Calculated properties

Cr₃Tc₂C₄ (10-11) (space group P6₃/mmc, No. 194), treated as non-magnetic
functional: r²SCAN
vacuum work function: 4.90 eV

cubic Laves phase HfMo₂ (331)
functional: r²SCAN
vacuum work function: 3.77 eV